Calculated properties

Crystal & System & Theory & Remark & Thermochemical reaction threshold ΔE(0 K) [eV] \\
\hline
gas-phase loss of neutral pyridine from Co(CO)(NO)(py) on electron-impact ionization, giving Co(CO)(NO)⁺ and 2 outgoing electrons & py: pyridine & PBE0-D3(BJ)//ωB97X-D3(BJ) & not checked against measurements & 8.74 \\
gas-phase dissociative electron attachment e⁻ + PMe2(SiMe3) → PMe2⁻ + SiMe3 & - & CCSD(T)//ωB97X-D3(BJ) & not checked against measurements & 2.46 \\
gas-phase dissociative ionization e⁻ + YCl2(OtBu) → YCl(OtBu) + Cl⁺ + 2 e⁻ & - & ωB97M-V//ωB97X-D3(BJ) & not checked against measurements & 18.35 \\
the gas-phase dissociative ionization e⁻ + V(SMe)4 → V(SMe)3 + SMe⁺ (rearranged) + 2 e⁻ & - & B2GP-PLYP-D3(BJ)//ωB97X-D3(BJ) & not checked against measurements & 11.11 \\
gas-phase ion-pair formation e⁻ + MgCl(NHtBu) → Mg(NHtBu)⁺ (rearranged) + Cl⁻ + e⁻ & - & CCSD(T)//ωB97X-D3(BJ) & not checked against measurements & 7.95 \\
gas-phase dissociative electron attachment e⁻ + BMe2(tBu) → BMe2 + tBu⁻ & - & PBE0-D3(BJ)//ωB97X-D3(BJ) & not checked against measurements & 3.98 \\
gas-phase dissociative ionization e⁻ + Zr(tBu)(OMe)3 → Zr(OMe)3⁺ + tBu + 2 e⁻ & - & PBE0-D3(BJ)//ωB97X-D3(BJ) & not checked against measurements & 8.33 \\
gas-phase dissociative electron attachment e⁻ + NbCl4(NHtBu) → NbCl3(NHtBu) + Cl⁻ & - & ωB97M-V//ωB97X-D3(BJ) & not checked against measurements & -0.76 \\
dissociative attachment process e + ZrCl$_{4}$(OH$_{2}$) → Cl + ZrCl$_{3}$(OH$_{2}$)⁻ in the gas phase & - & CCSD(T)//ωB97X-D3(BJ) & not checked against measurements; a ground state's spin is unsure & 3.58 \\
gas-phase dissociative ionization e⁻ + NbF4(NEtMe) → NbF4⁺ + NEtMe + 2 e⁻ & - & PBE0-D3(BJ)//ωB97X-D3(BJ) & not checked against measurements & 11.16 \\
the gas-phase dissociative ionization e⁻ + Cu(nacnac)(OH2) → Cu(OH2)⁺ + nacnac + 2 e⁻ & nacnac: N,N'-dimethyl-2,4-pentanediiminato & r²SCAN-D4//ωB97X-D3(BJ) & not checked against measurements & 10.30 \\
gas-phase dissociative ionization e⁻ + Mo(NCMe)2 → Mo(NCMe)⁺ (rearranged) + MeCN + 2 e⁻ & NCMe: acetonitrile & PBE0-D3(BJ)//ωB97X-D3(BJ) & not checked against measurements & 7.49 \\
gas-phase dissociative electron attachment e⁻ + SiF2(OtBu) → SiF2⁻ + OtBu & - & CCSD(T)//ωB97X-D3(BJ) & not checked against measurements & 2.73 \\
gas-phase dissociative ionization e⁻ + VH(NHMe)3 → V(NHMe)3 + H⁺ + 2 e⁻ & - & ωB97M-V//ωB97X-D3(BJ) & not checked against measurements; unsure, as CCSD(T) disagrees & 15.82 \\
gas-phase channel e⁻ + InCl$_{2}$[N(SiMe3)2] → InCl$_{2}$⁺ + N(SiMe3)2 + 2 e⁻ & hmds: bis(trimethylsilyl)amido & ωB97M-V//ωB97X-D3(BJ) & not checked against measurements & 11.45 \\
the gas-phase dissociative ionization e⁻ + 4-MeOC6H4NH2 → C6H6NO (SMILES Nc1ccc([O])cc1) + CH3⁺ + 2 e⁻ & parent molecule: 4-methoxyaniline & CCSD(T)//ωB97X-D3(BJ) & - & 12.26 \\
the gas-phase ion-pair formation e⁻ + MgCl(NiPr2) → MgCl⁻ + NiPr2⁺ (rearranged) + e⁻ & - & B2GP-PLYP-D3(BJ)//ωB97X-D3(BJ) & not checked against measurements & 6.19 \\
dissociative electron attachment to gas-phase WClBr4 yielding WBr4⁻ + Cl & - & CCSD(T)//ωB97X-D3(BJ) & not checked against measurements; some of this molecule's thresholds have a large triples correction & 0.24 \\
the gas-phase dissociative electron attachment e⁻ + GeCl3(hfac) → GeCl2(hfac)⁻ (rearranged) + Cl & hfac: hexafluoroacetylacetonato & B2GP-PLYP-D3(BJ)//ωB97X-D3(BJ) & not checked against measurements & -0.64 \\
gas-phase dissociative electron attachment e⁻ + TaCl3(OiPr)2 → TaCl2(OiPr)2⁻ + Cl & - & r²SCAN-D4//ωB97X-D3(BJ) & not checked against measurements & 3.16 \\
gas-phase dissociative ionization e⁻ + GeCl(NMe2) → GeCl + NMe2⁺ (rearranged) + 2 e⁻ & - & r²SCAN-D4//ωB97X-D3(BJ) & not checked against measurements & 9.16 \\
gas-phase DI process e⁻ + SnCl$_{4}$(NH$_{3}$) → 2e⁻ + SnCl$_{4}$⁺ + NH$_{3}$ & - & CCSD(T)//ωB97X-D3(BJ) & not checked against measurements & 11.95 \\
gas-phase ion-pair formation e⁻ + GaMe3(thf) → GaMe3⁻ + THF⁺ + e⁻ & thf: tetrahydrofuran & B2GP-PLYP-D3(BJ)//ωB97X-D3(BJ) & not checked against measurements & 10.19 \\
the gas-phase dissociative ionization e⁻ + ZrCl2(OiPr) → ZrCl2 + OiPr⁺ (rearranged) + 2 e⁻ & - & CCSD(T)//ωB97X-D3(BJ) & not checked against measurements & 11.19 \\